First-principles data

[DFT-r2SCAN] Sc3Pd2Cu (No. 164), (10-10) surface plane, 8.0 Å thin film: surface energy σ = 1.46 J m⁻²